Computed values

Task: estimate the RPBE//rev-vdW-DF2 result for the reaction Rh(acac)(CO)2* → Rh(CO)2* + acac* on Rh(100) (acac: acetylacetonate).
Answer: Ea from the adsorbed reactant 0.77 eV and transition-state energy referenced to the vapour-phase reactant -0.55 eV

Task: estimate the r2SCAN+rVV10//rev-vdW-DF2 result for TiCl₄(ads) → TiCl₃(ads) + Cl(ads) on Ti₅Si₃(0001) with mixed Si/Ti termination (remark: the same calculation in rev-vdW-DF2 missed its lab check; run without spin, with rev-vdW-DF2's change with spin added; the program warned about an electronic state; it probably has a faster way to split).
Answer: Ea from the adsorbed reactant 0.09 eV and transition-state energy referenced to the vapour-phase reactant -2.83 eV

Q: What does RPBE//rev-vdW-DF2 give for the reaction Co(EtCp)* → Co(cyclo[C(CHCH3)CHCHCHCH])* + H* on Co/Si-terminated CoSi2(110)?
A: The Ea from the adsorbed reactant is 1.19 eV.

Q: What does RPBE//rev-vdW-DF2 give for the reaction Ru(C6H6)(chd)* → Ru(cyclo[CCHCHCHCHCH])(chd)* + H* on Al-terminated RuAl(100) precovered with 16.1 H per nm² (1.61 nm² cell, chd: 1,3-cyclohexadiene) (remark: the barrier may be too high, as the path starts above the reactants' lowest state)?
A: The Ea from the adsorbed reactant is 1.27 eV.

Task: estimate the optB88-vdW//rev-vdW-DF2 result for the surface reaction CH₃NH* → CH₃N* + H* over θ-CuAl₂(101) (Al/Cu termination) (remark: the same calculation in rev-vdW-DF2 missed its lab check).
Answer: Ea from the adsorbed reactant 1.34 eV

Task: estimate the RPBE//rev-vdW-DF2 result for the reaction Ni(dmap)2* → Ni(dmap)* + dmap* on Al/Ni-terminated NiAl(110) precovered with 12.2 Al per nm² (1.64 nm² cell, dmap: 1-dimethylamino-2-propoxide) (remark: the saddle is mainly another motion than the bond's breaking; DFT didn't follow the whole path; further bonds break past the saddle).
Answer: Ea from the adsorbed reactant 0.06 eV and transition-state energy referenced to the vapour-phase reactant -0.49 eV

Task: estimate the RPBE//rev-vdW-DF2 result for WOF₄(ads) → WF₄(ads) + O(ads) on WSi₂(112) (tetragonal, Si termination, Cl precoverage 6.4 nm⁻²) (supercell area of 1.24 nm²) (remark: the surface itself rearranges; the layer has a lower arrangement that the search missed; the saddle has no imaginary mode on a rigid slab; may include a further rebuilding of the surface; the reactant is unbound in this method, so this means little).
Answer: Ea from the adsorbed reactant 2.94 eV

Q: What does RPBE//rev-vdW-DF2 give for CH₂CHCHCH(ads) → CHCHCHCH(ads) + H(ads) on HfN(100) with mixed Hf/N termination?
A: The Ea from the adsorbed reactant is 1.13 eV.

Task: estimate the RPBE//rev-vdW-DF2 result for Ir(CF₃C(O)CC(CF₃)O)(CO)₂* → Ir(CO)₂* + CF₃C(O)CC(CF₃)O* on Ir(100).
Answer: Ea from the adsorbed reactant 0.15 eV

Task: estimate the rev-vdW-DF2 result for (CH₃)₂NNH₂* → CH₃N(CH₂)NH₂* + H* on Mo(110) precovered with 2.9 (CH₃)₃CN/nm² (supercell area of 1.75 nm²) (remark: this method missed its lab check on clean surfaces' barriers).
Answer: Ea from the adsorbed reactant 0.40 eV

Q: What does RPBE//rev-vdW-DF2 give for SiH₃CH₃(ads) → SiH₂CH₃(ads) + H(ads) on acac-precovered (1.9 nm⁻²) Ni/Si-terminated NiSi(111) (1.54 nm² cell, acac: acetylacetonate) (remark: the reactant is unbound in this method, so this means little)?
A: The Ea from the adsorbed reactant is 0.40 eV.

Task: estimate the RPBE//rev-vdW-DF2 result for SiCl₄* → SiCl₃* + Cl* on Si-terminated C54-TiSi₂(111) with preadsorbed CH₃ at 8.8 nm⁻² (supercell area of 1.36 nm²) (remark: the surface itself rearranges; may include a further rebuilding of the surface; the barrier may be too low, as DFT didn't follow the whole path; the reactant is unbound in this method, so this means little).
Answer: Ea from the adsorbed reactant 2.14 eV

Q: What does RPBE//rev-vdW-DF2 give for the reaction ZrCp2Cl2* → ZrCp2Cl* + Cl* on Al-terminated D023-ZrAl3(110) (remark: the barrier may be too low, as DFT didn't follow the whole path)?
A: The Ea from the adsorbed reactant is 0.84 eV and the transition-state energy referenced to the vapour-phase reactant is 0.83 eV.

Task: estimate the r2SCAN+rVV10//rev-vdW-DF2 result for the reaction Al(CH3)(Cp)* → Al(CH3)* + (Cp)* on Al/Cu-terminated η2-CuAl(001) (axes b < c < a) (remark: the same calculation in rev-vdW-DF2 missed its lab check; the saddle has no imaginary mode on a rigid slab).
Answer: Ea from the adsorbed reactant 0.10 eV

Task: estimate the optB88-vdW//rev-vdW-DF2 result for the reaction Si2Cl6* → SiCl2SiCl3* + Cl* on Si-terminated tetragonal MoSi2(112) precovered with 6.5 Cl per nm² (1.24 nm² cell) (remark: the same calculation in rev-vdW-DF2 missed its lab check on clean surfaces' barriers; the surface itself rearranges; the saddle has no imaginary mode on a rigid slab; the layer rearranges into a higher form than its reference, and a lower one may exist; may include a further rebuilding of the surface; the barrier may be too low, as DFT didn't follow the whole path).
Answer: Ea from the adsorbed reactant 1.84 eV

Q: What does RPBE//rev-vdW-DF2 give for the reaction Co(CH3N(CH2)CH2CH2N(CH3)CH3)* → Co* + CH3N(CH2)CH2CH2N(CH3)CH3* on Al/Co-terminated CoAl(110) precovered with 2.2 I per nm² (0.91 nm² cell) (remark: the barrier may be too high, as the path starts above the reactants' lowest state; only an estimate, as no saddle converged)?
A: The Ea from the adsorbed reactant is 1.46 eV and the reverse Ea relative to isolated adsorbed products is 0.73 eV.